First-principles data

When Ca$_4$In$_3$Al (space group P4/mmm) is calculated with r²SCAN, the ε″ (interband, 3 eV) is 8.3 and the ε″ (interband, 5 eV) is 5.1.
We ran r²SCAN on Ta$_4$W$_3$Rh (space group Pmmm) and found that its ε″ (interband, 3 eV) is 16 and its ε″ (interband, 5 eV) is 17.
When Hf6InN (space group R-3) is calculated with r²SCAN, the ε″ (interband, 3 eV) is 13 and the ε″ (interband, 5 eV) is 6.9.
We ran r2SCAN+rVV10 on Cs$_3$Ag$_2$PdCl$_9$ (space group P-3m1) and found that its ε″ (interband, 0.5 eV) is 20, its ε″ (interband, 0.75 eV) is 25, its ε″ (interband, 1 eV) is 16, its ε″ (interband, 1.25 eV) is 6.8, its ε″ (interband, 1.5 eV) is 5.2 and its ε″ (interband, 2 eV) is 3.0.
When Y$_3$Rh$_2$IrSn$_3$ (space group P-62m) is calculated with r²SCAN, the ε″ (interband, 3 eV) is 13 and the ε″ (interband, 5 eV) is 8.7.
When Y3Au4Al2 (space group Amm2) is calculated with r²SCAN, the ε″ (interband, 0.5 eV) is 70, the ε″ (interband, 0.75 eV) is 40, the ε″ (interband, 1 eV) is 24, the ε″ (interband, 1.25 eV) is 22, the ε″ (interband, 1.5 eV) is 21 and the ε″ (interband, 2 eV) is 17.
When Pt$_5$Cu$_4$Ga (space group P4/mmm) is calculated with r²SCAN, the ε″ (interband, 3 eV) is 13 and the ε″ (interband, 5 eV) is 5.8.
When Sr2Ir2ZnGa (space group Ibam) is calculated with r²SCAN, the ε″ (interband, 3 eV) is 13 and the ε″ (interband, 5 eV) is 3.8.
When Pd5Zn2P (space group Pbam) is calculated with r²SCAN, the ε″ (interband, 3 eV) is 11 and the ε″ (interband, 5 eV) is 6.8.
When VWMo (space group I4mm) is calculated with r²SCAN, the ε″ (interband, 0.5 eV) is 70, the ε″ (interband, 0.75 eV) is 40, the ε″ (interband, 1 eV) is 37, the ε″ (interband, 1.25 eV) is 37, the ε″ (interband, 1.5 eV) is 31 and the ε″ (interband, 2 eV) is 25.
We ran r²SCAN on Y4Ru7Ge6 (space group Im-3m) and found that its ε″ (interband, 0.5 eV) is 47, its ε″ (interband, 0.75 eV) is 38, its ε″ (interband, 1 eV) is 29, its ε″ (interband, 1.25 eV) is 30, its ε″ (interband, 1.5 eV) is 23 and its ε″ (interband, 2 eV) is 27.
We ran r²SCAN on Sr$_2$MgPt$_3$Sb$_4$ (space group P-4m2) and found that its ε″ (interband, 0.5 eV) is 56, its ε″ (interband, 0.75 eV) is 34, its ε″ (interband, 1 eV) is 23, its ε″ (interband, 1.25 eV) is 17, its ε″ (interband, 1.5 eV) is 12 and its ε″ (interband, 2 eV) is 7.9.
We ran r²SCAN on ScMgCo (space group Cmcm) and found that its ε″ (interband, 0.5 eV) is 37, its ε″ (interband, 0.75 eV) is 26, its ε″ (interband, 1 eV) is 30, its ε″ (interband, 1.25 eV) is 34, its ε″ (interband, 1.5 eV) is 30 and its ε″ (interband, 2 eV) is 20.
When NdGa2Al2 (space group I4/mmm) is calculated with r²SCAN, the ε″ (interband, 0.5 eV) is 44, the ε″ (interband, 0.75 eV) is 32, the ε″ (interband, 1 eV) is 33, the ε″ (interband, 1.25 eV) is 39, the ε″ (interband, 1.5 eV) is 31 and the ε″ (interband, 2 eV) is 25.
When PdAlTe$_4$ (space group C2/m) is calculated with r2SCAN+rVV10, the ε″ (interband, 0.5 eV) is 60, the ε″ (interband, 0.75 eV) is 54, the ε″ (interband, 1 eV) is 36, the ε″ (interband, 1.25 eV) is 31, the ε″ (interband, 1.5 eV) is 29 and the ε″ (interband, 2 eV) is 19.
We ran r2SCAN+rVV10 on Cs$_2$Ag$_2$Br$_5$ (space group P4/mmm) and found that its ε″ (interband, 3 eV) is 0.26 and its ε″ (interband, 5 eV) is 1.6.
When La$_2$Cu$_3$AuGa$_4$ (space group P-4m2) is calculated with r²SCAN, the ε″ (interband, 0.5 eV) is 72, the ε″ (interband, 0.75 eV) is 40, the ε″ (interband, 1 eV) is 27, the ε″ (interband, 1.25 eV) is 21, the ε″ (interband, 1.5 eV) is 20 and the ε″ (interband, 2 eV) is 16.
When In$_2$Sn$_5$ (space group R-3m) is calculated with r²SCAN, the ε″ (interband, 0.5 eV) is 145, the ε″ (interband, 0.75 eV) is 74, the ε″ (interband, 1 eV) is 56, the ε″ (interband, 1.25 eV) is 39, the ε″ (interband, 1.5 eV) is 31 and the ε″ (interband, 2 eV) is 24.
When Sc$_3$Co$_2$Ru (space group P4/mmm) is calculated with r²SCAN, the ε″ (interband, 0.5 eV) is 24, the ε″ (interband, 0.75 eV) is 38, the ε″ (interband, 1 eV) is 40, the ε″ (interband, 1.25 eV) is 29, the ε″ (interband, 1.5 eV) is 19 and the ε″ (interband, 2 eV) is 15.
We ran r²SCAN on Zr$_2$TiInC (space group P4/mmm) and found that its ε″ (interband, 3 eV) is 19 and its ε″ (interband, 5 eV) is 9.3.
We ran r²SCAN on MgAg2Zn6 (space group Immm) and found that its ε″ (interband, 0.5 eV) is 87, its ε″ (interband, 0.75 eV) is 59, its ε″ (interband, 1 eV) is 35, its ε″ (interband, 1.25 eV) is 20, its ε″ (interband, 1.5 eV) is 19 and its ε″ (interband, 2 eV) is 19.
When HfCoSi (space group P4/nmm) is calculated with r²SCAN, the ε″ (interband, 0.5 eV) is 7.8, the ε″ (interband, 0.75 eV) is 29, the ε″ (interband, 1 eV) is 33, the ε″ (interband, 1.25 eV) is 28, the ε″ (interband, 1.5 eV) is 38 and the ε″ (interband, 2 eV) is 19.
We ran r²SCAN on BaSr$_2$LaPt (space group P4/mmm) and found that its ε″ (interband, 3 eV) is 5.6 and its ε″ (interband, 5 eV) is 2.8.
When TiNiRuIr (space group Pmmm) is calculated with r²SCAN, the ε″ (interband, 3 eV) is 28 and the ε″ (interband, 5 eV) is 8.2.